First-principles data

| Compound | Space group | Functional | Electron effective mass [m_0] |
|---|---|---|---|
| Zr3Si3N8 | R3, no. 146 | rev-vdW-DF2 | 0.99 |